Simulation summary

r2SCAN run on Ca5Pb3 (P63/mcm), (10-11) surface, 5.2 Å film finished: density of states within about 0.2 eV of the Fermi level = 0.360 states/eV per atom
r2SCAN run on As4BGaIn2 (Pmm2, No. 25), neutral As on the In site, 32-atom cell, μi = μi(pure element) finished: formation energy = 1.86 eV
vdW-DF-cx run on BiNbZr2 (P4/mmm, No. 123) finished: density of states within about 0.2 eV of the Fermi level = 0.661 states/eV per atom, mean Fermi velocity = 4.061 10⁵ m/s
r2SCAN run on Sb5SeY6 (C2/m, No. 12) finished: density of states within about 0.4 eV of the Fermi level = 0.211 states/eV per atom
r2SCAN run on CoSe2 (cobalt diselenide), (100)-oriented film, thickness ≈ 9 Å, S substituted for the outermost Se finished: work function = 5.39 eV
SOGGA11 run on TaPd6Al (P4/mmm), neutral Ta-on-Al antisite, 32-atom cell finished: density of states within about 0.4 eV of the Fermi level = 0.516 states/eV per atom
r2SCAN run on La4LuO9Sc (Cm, No. 8), Cl at the O position (site 1 of 9), substituted fraction x = 1/18 (remark: doubtful: the result may have an error that comes from the set-up or the analysis) finished: largest spin moment on one atom = 0.097 μB
r2SCAN run on BaW2O6 (C2/m) finished: formation energy = -2.56 eV per atom